Calculated properties

crystal & space group & case & method & remark & result \\
\hline
gallium nitride & - & Fe-on-Ga substitution neighboring a Be interstitial defect (Fe_Ga–Beᵢ), charge 0, Cs symmetry, local vibrational mode: the 2nd highest of 4 found about its light atoms & r2SCAN meta-GGA & may lie within the host's longitudinal optical band & harmonic wavenumber 773 cm-1 \\
SiH₂I₂(ads) on (Ni,Si)-terminated NiSi(111) with preadsorbed Ni (7.8 nm⁻²) & - & simulation cell of 1.16 nm² in the surface plane & rev-vdW-DF2 & the surface itself rearranges; an adsorbate has partly split; an adsorbed state may be short-lived; it may split as it lands & shortest bond from adsorbate I to surface Ni 2.52 Å; shortest bond from adsorbate Si to surface Ni 2.29 Å; longest I-Si bond length within the adsorbate 3.08 Å; longest Si-H bond length within the adsorbate 1.50 Å \\
bare p(2×2) buckled-dimer (100) surface of silicon modified by adding 3.4 HBr per square nanometer & - & recoil ejection of SiBr from the surface, recoil: 19.03 eV to whole SiBr, direction: outward normal, Si-Si bonds to surface: 3, depth of group's Si below highest atom: 2.07 Å, cell: 1.18 nm², temperature: 0 K, one trajectory & r2SCAN molecular dynamics & - & kinetic energy of the SiBr along the normal (at 72.39 fs) 9.62 eV; kinetic energy of the SiBr along the normal (at 84.35 fs) 8.93 eV; kinetic energy of the SiBr along the normal (at 96.89 fs) 8.44 eV; kinetic energy of the SiBr along the normal (at 109.94 fs) 8.07 eV; kinetic energy of the SiBr along the normal (at 123.14 fs) 7.90 eV \\
α-PbO₂ form of TiO₂ co-doped on the Ti sublattice with 1 Y and 1 V per 16 formula units & - & lowest-energy configuration found, zero stress & DFT-LDA & the same calculation in r2SCAN+rVV10 missed its lab check; the rutile cell can't hold a distortion that may lower it; these methods wrongly put other TiO2 phases below rutile; the α-PbO2-type cell's phonons weren't tested & energy relative to the rutile phase -43.8 meV per formula unit \\
reaction MoCl₅* + SiI₃* → MoCl₄* + SiClI₃* on Si-terminated hexagonal MoSi₂(10-11) & - & - & harmonic transition-state theory on RPBE//rev-vdW-DF2 & the surface itself rearranges; the path may rise further; a much lower path may exist; only an estimate, as no saddle converged & log10 of the backward rate constant in s⁻¹ (300 °C, per site at unit coverages) 0.8 \\
cuprite (cuprous oxide) & - & Cl-on-O substitution neighboring a Zn-on-Cu substitution (Cl_O–Zn_Cu), ground-state structure at each charge state q & DD-r2SCAN & the supercell may bias an open shell's anisotropy; not checked against measurements & slope of the formation energy with tensile biaxial strain in the (001) plane (charge +1, Fermi level at the valence band top, minimum over orientations) -63 meV/%; slope of the formation energy with tensile biaxial strain in the (001) plane (charge +1, Fermi level at the valence band top, maximum over orientations) 14 meV/%; slope of the formation energy with tensile strain under uniaxial stress along [110] (charge +1, Fermi level at the valence band top, minimum over orientations) -19 meV/%; slope of the formation energy with tensile strain under uniaxial stress along [110] (charge +1, Fermi level at the valence band top, maximum over orientations) 8 meV/% \\
hafnium at the Σ9 (221)[1-10] symmetric tilt grain boundary in bcc molybdenum & - & 0.89 nm² per solute atom & r2SCAN meta-GGA & only its sign was checked against measurements & Rice-Wang change in the work of separation per solute atom (negative if embrittling) (solute at its most stable site on either fracture surface) 0.47 eV; change in the work of separation per area (solute at its most stable site on either fracture surface) 0.08 J/m² \\
amorphous multicomponent oxide with In, Ga and Zn cations in a mole ratio of 1:4:1 & - & O atom (bonded to 1 In and 3 Ga; 3.35 Å from the defect) at an O vacancy (charge 0; the missing O was bonded to 1 In and 2 Ga; nearest metals Ga at 1.8 Å, In at 1.8 Å, Ga at 2.6 Å, Ga at 3.3 Å and Ga at 3.3 Å) & r2SCAN meta-GGA & such values missed their lab check; a learned potential made the glass & quadrupole coupling C_Q of ¹⁷O 2.56 MHz; field-gradient asymmetry η 0.46 \\
zinc selenide & - & Sc-on-Zn substitution (Sc_Zn), Δμ_i = 0 for all elements, relative to the elemental phases & HSE06 hybrid DFT & a hybrid suits this metal reservoir poorly; not checked against measurements & formation energy with Fermi level in mid gap -1.65 eV; most stable charge with Fermi level in mid gap 1 e; formation energy with Fermi level at valence band top (charge +1) -2.86 eV \\
the aqueous cleavage of the Ge-Ge bond of Ge(GeH3)(OH)2-GeH3 (a cluster model of germanium) by HF & - & 6 further explicit waters, etchant at 1 mol/L, associative path & LC-ωPBE-D3(BJ)/SMD//B3LYP-D4 & this method missed its lab check & Gibbs energy of the reactant complex relative to the separated reactants (25 °C) 20.4 kJ/mol; Gibbs energy of the first transition state relative to the separated reactants (Ge-F forms, 25 °C) 64.5 kJ/mol; Gibbs energy of the first intermediate relative to the separated reactants (adduct, 25 °C) 55.0 kJ/mol; Gibbs energy of the second transition state relative to the separated reactants (Ge-Ge breaks, 25 °C) 147.0 kJ/mol; Gibbs energy of the second intermediate relative to the separated reactants (with the bond broken and a new group on the center, 25 °C) 140.7 kJ/mol; Gibbs energy of the product complex relative to the separated reactants (25 °C) 8.5 kJ/mol \\
splitting of the Si–Si bond of the SiGe model cluster SiF₃-Si(SiH₃)₂GeH₃ in water with HF₂⁻ as the etching species & - & 1 M etchant, 3 more waters treated explicitly, associative channel & LC-ωPBE-D3(BJ)/SMD//B3LYP-D4 & this method missed its lab check & Gibbs energy of the reactant complex relative to the separated reactants (25 °C) 25.5 kJ/mol; Gibbs energy of the first intermediate relative to the separated reactants (adduct, 25 °C) -11.5 kJ/mol; Gibbs energy of the second transition state relative to the separated reactants (Si-F forms and H transfer, 25 °C) 14.9 kJ/mol; Gibbs energy of the second intermediate relative to the separated reactants (adduct, 25 °C) -0.7 kJ/mol; Gibbs energy of the third transition state relative to the separated reactants (Si-Si breaks, 25 °C) 41.7 kJ/mol; Gibbs energy of the third intermediate relative to the separated reactants (with the bond broken and a new group on the center, 25 °C) 18.0 kJ/mol \\
bimolecular gas-phase exchange MoI₄ + BCl₃ → MoClI₃ + BCl₂I & - & - & ωB97X-D3(BJ) & - & transition-state entropy at 298 K and 1 bar (relative to the separated reactants, triplet path, step 2 of 2) -160.6 J/(mol K); zero-point contribution to the transition-state enthalpy (relative to the separated reactants, triplet path, step 2 of 2) 0.0 kJ/mol \\
a-SiO₂ (4.1 OH/nm²) & - & reaction O-H* + Si3H8 → O-SiH2(SiH3)* + SiH4 (first ligand exchange), periodic cell with a 1.45 nm² cross section & transition-state theory on r2SCAN+rVV10 & this method missed its lab check on barriers; one patch of a glass that a learned potential made & log10 of the rate constant of crossing the barrier in s⁻¹ (from the adsorbed state, 300 °C) -3.6; log10 of the rate constant of crossing the barrier in s⁻¹ (from the adsorbed state, 400 °C) -1.3 \\
Nb & Im-3m & in tension along [100], other stresses relaxed & RPBE & past the first instability in r2SCAN & true tensile stress (at 5% tensile strain) 6.86 GPa \\
aqueous equilibrium [Au(SO4)(H2O)]⁻ + SO4²⁻ ⇌ [Au(SO4)2]³⁻ + H2O & - & ligand, in any protonation state: sulfate & LC-ωPBE-D3(BJ)/SMD//B3LYP-D4 with no outer waters & the same calculation in ωB97M-V/SMD missed its lab check; the method's mean absolute error on like measurements is 10.4 log units & log10 of the binding constant at 25 °C 5.6 \\
alpha-alumina & R-3c, #167 & F-on-O substitution neighboring an Y-on-Al substitution (F_O–Y_Al), charge 0, spin 1/2, about C1 symmetry, nucleus: Y with 6 O at 2.08 to 2.97 Å and 1 F at 2.12 Å, part of the defect and with the most spin & DD-PBE0 on HSE06 geometries & hardly checked against measurements for such a metal; this charge is never the stable one; the orbital term is left out, and may be large; the isotropic part lacks core polarization & isotropic ⁸⁹Y hyperfine coupling a -52.1 MHz; axial ⁸⁹Y hyperfine coupling b (A∥ = a + 2b) -6.46 MHz \\
interstitial H in amorphous In-Si-Zn-O with an In:Si:Zn atomic ratio of 3:1:2 & - & N = 145 atoms, sample 1, E_F − E_CBM = 0, with respect to ½H₂ & r2SCAN meta-GGA & a learned potential made the glass; not checked against measurements & formation energy at the most stable site (charge +1) -1.26 eV; formation energy at the most stable site (charge -1, counting only the hydride at -1) 1.05 eV \\
transition state of the gas-phase ligand metathesis of SiBr₂(CH₃)₂ with Al(CH₃)₃ yielding SiBr(CH₃)₃ and Al(CH₃)₂Br & - & via the spin-singlet route & ωB97X-D3(BJ) & - & magnitude of the imaginary frequency 122 cm-1; Si-Al distance (additional bond between the two reactants) 2.92 Å; Si-Al Mayer bond order (additional bond between the two reactants) 0.12; total Hirshfeld charge on the first reactant's atoms -0.05 e \\
aminated m-HfO₂(001) (3.8 μ-NH₂ nm⁻², 3.8 μ-OH nm⁻²) & - & surface Hf atom (bonded to 5 O, and to O of the adsorbate; 1.4 Å below the adsorbate-free surface's top heavy atom) beside reacted CoCp(CO)2 (turned into C7H7CoNO2 (with NH2 from the slab, on Hf)), surface concentration Γ = 0.95 nm⁻² & PBEsol ΔSCF on r2SCAN+rVV10 geometries & its lab check passed, but had no case like this; the surface is metastable, as it has a lower form; its calibration, in a metal, may not carry over; other products may be lower; less sure, as electrons probably drifted into a level that the hole pulls down; less sure for a transition metal in a compound & core-level Hf 4f7/2 binding energy (from the vacuum level of the adsorbate-free surface, calibrated to one measured line) 20.41 eV \\
(001)-oriented polar orthorhombic ZrO₂ (space group Pca2_1) between short-circuited (110)-oriented iridium electrodes & - & 8 cation planes thick, fcc Ir strained to fit the film, abrupt single-domain model, polarization counted from cubic fluorite, polarized from bottom to top, with one O moved from the film's outermost layer into the electrode at the bottom interface, one per 80 Å², neutral cell, planes counted from the interface that the polarization points away from & r2SCAN+rVV10 & not checked against measurements & density of states at the Fermi level in cation plane 7 0.0046 per eV per cation; density of states at the Fermi level in cation plane 8 0.086 per eV per cation \\
cubic nickel & Fm-3m, #225 & unsupported (111) film with a thickness of 1.2 nm, made, number of atomic layers: 6, T: 300 K, transport axis: [1-21] & RPBE on rescaled PBEsol geometries & not checked against measurements & ballistic conductance per width (Fermi level shifted by -0.2 eV) 23.6 G₀/nm; ballistic conductance per width (Fermi level shifted by -0.1 eV) 23.3 G₀/nm; ballistic conductance per width (Fermi level shifted by +0.1 eV) 24.2 G₀/nm; ballistic conductance per width (Fermi level shifted by +0.2 eV) 21.6 G₀/nm \\
HfC & Fm-3m & In migration by the vacancy mechanism, on Hf's site, paired with a vacancy of Hf & optB86b-vdW on r2SCAN geometries & not checked against measurements; a lower resting form isn't counted & solute-vacancy binding energy (positive if they attract) 1.84 eV \\
anatase TiO₂(101), bare & - & reaction Sn(NMe2)4 → Sn(NMe2)3* + NMe2* (dissociative adsorption), periodic cell with a 1.16 nm² cross section & r2SCAN+rVV10 & crowded by its periodic images & zero-point correction to the activation barrier (from the adsorbed state) -0.01 eV; zero-point correction to the transition-state energy (relative to the separated reactants) 0.02 eV \\
the reaction Ir(EtCp)(cod)* → Ir(cyclo[C(CHCH3)CHCHCHCH])(cod)* + H* on Ir(211) precovered with 7.7 NH per nm² & - & 1.82 nm² cell, cod: 1,5-cyclooctadiene & optB88-vdW//rev-vdW-DF2 & the same calculation in rev-vdW-DF2 missed its lab check on clean surfaces' barriers & energy of the transition state relative to the gas-phase reactant 0.21 eV \\
low-density a-InGaZnO₄ model with ρ = 4.75 g·cm⁻³ & - & hydroxyl's O at interstitial H (charge +1) & r2SCAN with a full core hole & such values missed their lab check; a learned potential made the glass; some sites aren't minima in HSE06; some sites include a lasting rearrangement of the glass & shift of the centroid of the O K-edge absorption (relative to the same atom without the defect, mean over 33 sites) 0.88 eV; shift of the centroid of the O K-edge absorption (relative to the same atom without the defect, lowest of 33 sites) 0.52 eV; shift of the centroid of the O K-edge absorption (relative to the same atom without the defect, highest of 33 sites) 1.36 eV; scatter (1σ) of the shift of the centroid of the O K-edge absorption (over 33 sites) 0.22 eV; shift of the centroid of the O K-edge absorption (relative to the same atom without the defect, mean over the 4 sites where it's bonded to 1 Ga and 1 Zn) 0.83 eV; shift of the centroid of the O K-edge absorption (relative to the same atom without the defect, mean over the 4 sites where it's bonded to 2 In) 0.89 eV \\
tetragonal (P42/nmc) HfO2 with Ba on 6.25% of the cation sites and Nb on 12.5% of the cation sites & - & stress-free, one quasi-random Hf26Nb4Ba2O64 cell & DFT-LDA & the same calculation in r2SCAN+rVV10 missed its lab check; the tetragonal cell is distorted, and is tetragonal only on average & energy relative to the polar Pca21 phase 22.2 meV per formula unit \\
first transition state in the aqueous cleavage of the Sn-O bond of Sn(CH3)2(OH)-OSn(OH)2CH3 (a cluster model of a tin-oxo resist) by F⁻ & - & 3 further explicit waters, etchant at 1 mol/L, a path on which the metal first binds the new group; at this point: Sn-F forms and Sn-O breaks & B3LYP-D4/C-PCM & - & Sn-O distance (bond to the leaving group) 2.068 Å; magnitude of the imaginary frequency 59 cm-1; Sn-F distance (forming bond) 3.035 Å; angle between the forming bond and the bond to the leaving group 56 degrees \\
gallium phosphide & - & Ir-on-Ga substitution (Ir_Ga), M_tot = 0 μ_B at q = 0, M_tot = 1 μ_B at q = -1, metastable state at q = -1 & DD-r2SCAN & the spin is unsure; a lower electronic state was found; such values missed their lab check & vertical emission energy if radiative (electron capture at charge 0) 0.93 eV; vertical photoionization energy (electron release from charge -1) 1.35 eV; vertical emission energy if radiative (hole capture at charge -1) 1.01 eV; vertical photoionization energy (hole release from charge 0) 1.42 eV \\
gaseous AlCl(NMe2)2 & - & name: chlorobis(dimethylamido)aluminium & G0W0@ωB97X-D3(BJ)//ωB97X-D3(BJ) & not checked against measurements & binding energy of occupied level 14 (counted from the highest, with levels of like energy grouped) 20.3 eV; binding energy of occupied level 15 (counted from the highest, with levels of like energy grouped) 22.9 eV; binding energy of occupied level 16 (counted from the highest, with levels of like energy grouped) 24.5 eV; binding energy of occupied level 17 (counted from the highest, with levels of like energy grouped) 27.5 eV \\
cubic carbon & Fd-3m, #227 & substitutional Pt (Pt_C), charge -2, spin 1, about C3v symmetry, nucleus: C with 4 C at 1.52 to 1.55 Å, 3.94 Å from the atom with the most spin, mean of 6 alike & r2SCAN on HSE06 geometries & the ground state is unsure; in a test radical the isotropic part was over 25% off the all-electron value & isotropic ¹³C hyperfine coupling a 25.4 MHz; axial ¹³C hyperfine coupling b (A∥ = a + 2b) 1.58 MHz \\
subsurface interstitial O under the TiN(100) surface & - & the most weakly bound atom of an adsorbed layer of 5.6 O atoms/nm² (4 per cell), with the others left on the surface, most stable site 2.15 to 4.3 Å deep & rev-vdW-DF2 & metastable, as a structure with a displaced host atom lies over 1 eV lower & height of O above the clean surface's top atoms -3.09 Å; distance from O to the nearest Ti 1.92 Å; distance from O to the nearest N 2.16 Å; distance from O to the nearest other O of the layer 6.31 Å; Bader charge of O -1.09 e \\
the gas-phase reaction Hf(CH3O)3Cp + HOSiH2OSiH2OH → Hf(OSiH2OSiH2OH)(CH3O)2Cp + CH3OH & - & second reactant: a molecular model of a pair of neighbouring silanols; surface modeled: silica & ωB97M-V//ωB97X-D3(BJ) & not checked against measurements; the new group bends back onto the metal, which a surface may not allow & Gibbs energy of reaction at 200 °C and 1 bar -19.5 kJ/mol; Gibbs energy of reaction at 300 °C and 1 bar -14.4 kJ/mol; Gibbs energy of reaction at 400 °C and 1 bar -9.5 kJ/mol \\